DFT results

r2SCAN predicts that aluminum phosphide (AlP) in No. 216 (pure shear stress on the (111) plane in the [11$\bar{2}$] direction) has a strain energy (at 1.4% shear strain) of 0.5 meV/atom, a strain energy (at 3.5% shear strain) of 3.2 meV/atom, a strain energy (at 7% shear strain) of 12.2 meV/atom, a strain energy (at 10.5% shear strain) of 26.5 meV/atom, a strain energy (at 14% shear strain) of 45.3 meV/atom and a strain energy (at 17.5% shear strain) of 68.0 meV/atom.
r2SCAN predicts that platinum dialuminide (PtAl$_2$) in No. 225 (CaF2-type lattice, uniaxial strain perpendicular to (100), no lateral (Poisson) relaxation) (remark: past the first instability in r2SCAN) has a strain energy (at 45% tensile strain) of 1078.0 meV/atom, a strain energy (at 48% tensile strain) of 1181.1 meV/atom, a strain energy (at 51% tensile strain) of 1283.8 meV/atom, a strain energy (at 54% tensile strain) of 1385.8 meV/atom and a strain energy (at 57% tensile strain) of 1486.2 meV/atom.
r2SCAN predicts that hafnium diboride (HfB$_2$) in No. 191 (AlB$_2$-type crystal, [2$\bar{1}$$\bar{1}$0] tensile test, cell otherwise free to relax) (remark: past the first instability in r2SCAN) has a strain energy (at 12.5% tensile strain) of 215.7 meV/atom, a strain energy (at 15% tensile strain) of 294.0 meV/atom, a strain energy (at 17.5% tensile strain) of 378.5 meV/atom, a strain energy (at 20% tensile strain) of 467.1 meV/atom, a strain energy (at 22.5% tensile strain) of 558.3 meV/atom and a strain energy (at 25% tensile strain) of 650.3 meV/atom.
r2SCAN predicts that copper(I) iodide (CuI) in No. 216 (under [110] uniaxial tensile stress) has a strain energy (at 15% tensile strain) of 64.9 meV/atom.
r2SCAN predicts that gallium antimonide (GaSb) in No. 216 (under [110] uniaxial compressive stress) has a strain energy (at 12% compressive strain) of 145.4 meV/atom, a strain energy (at 14% compressive strain) of 201.8 meV/atom, a strain energy (at 14.6% compressive strain) of 221.4 meV/atom and a strain energy (at 16% compressive strain) of 263.4 meV/atom.
r2SCAN predicts that titanium diboride (TiB$_2$) in No. 191 (AlB$_2$ structure, sheared on the (10$\bar{1}$0) plane in the [$\bar{1}$2$\bar{1}$0] direction, all other stresses zero) has a strain energy (at 1.4% shear strain) of 1.6 meV/atom, a strain energy (at 3.5% shear strain) of 9.9 meV/atom, a strain energy (at 7% shear strain) of 39.6 meV/atom, a strain energy (at 10.5% shear strain) of 88.3 meV/atom, a strain energy (at 14% shear strain) of 155.1 meV/atom and a strain energy (at 17.5% shear strain) of 238.3 meV/atom.
r2SCAN predicts that tantalum trialuminide (TaAl$_3$) in No. 139 (D0_22, uniaxial-strain loading perpendicular to (100), no lateral relaxation) (remark: past the first instability in r2SCAN) has a strain energy (at 18% tensile strain) of 318.2 meV/atom, a strain energy (at 21% tensile strain) of 408.6 meV/atom, a strain energy (at 24% tensile strain) of 501.9 meV/atom, a strain energy (at 27% tensile strain) of 595.8 meV/atom and a strain energy (at 30% tensile strain) of 688.4 meV/atom.
r2SCAN gives titanium nitride (TiN) in No. 225 (pure shear stress on the (111) plane in the [11$\bar{2}$] direction) (remark: past the first instability in r2SCAN) a strain energy (at 38.5% shear strain) of 708.4 meV/atom, a strain energy (at 42% shear strain) of 806.4 meV/atom, a strain energy (at 45.5% shear strain) of 907.1 meV/atom, a strain energy (at 49% shear strain) of 1008.6 meV/atom and a strain energy (at 52.5% shear strain) of 1112.4 meV/atom.
r2SCAN gives an ordered alloy with Ge on 1 of 16 Ru sites in ruthenium (Ru) in No. 194 (charge-neutral Ru$_{15}$Ge cell with P$\bar{6}$m2 symmetry, under [0001] uniaxial tensile stress, remaining stresses zero) (remark: run without spin, though a magnetic state lies lower at the highest stress) a strain energy (at 11.2% tensile strain) of 193.2 meV/atom, a strain energy (at 12.5% tensile strain) of 229.2 meV/atom and a strain energy (at 15% tensile strain) of 293.2 meV/atom.
r2SCAN gives NbN in Fm-3m (in shear on (111) along [1-10], other stresses relaxed) (remark: in r2SCAN the structure is unstable, or nearly so, even before it's strained) a strain energy (at 1.4% shear strain) of 0.9 meV/atom, a strain energy (at 3.5% shear strain) of 5.7 meV/atom, a strain energy (at 7% shear strain) of 23.4 meV/atom, a strain energy (at 8.8% shear strain) of 35.8 meV/atom, a strain energy (at 9.6% shear strain) of 42.6 meV/atom and a strain energy (at 10.5% shear strain) of 49.3 meV/atom.
r2SCAN gives an ordered alloy with Ir on 1 of 16 Cu sites in copper (Cu) in No. 225 (neutral Cu$_{15}$Ir cell of space group Im-3m, uniaxial tension along [110], other stress components relaxed) a strain energy (at 1% tensile strain) of 0.6 meV/atom, a strain energy (at 2.5% tensile strain) of 3.2 meV/atom, a strain energy (at 5% tensile strain) of 10.9 meV/atom, a strain energy (at 6.2% tensile strain) of 15.6 meV/atom, a strain energy (at 7.5% tensile strain) of 20.5 meV/atom and a strain energy (at 8.1% tensile strain) of 22.9 meV/atom.
r2SCAN gives Mo$_3$Al in No. 223 (Cr$_3$Si-type crystal, [100] tensile test, cell otherwise free to relax) a strain energy (at 15% tensile strain) of 294.9 meV/atom and a strain energy (at 17.5% tensile strain) of 378.1 meV/atom.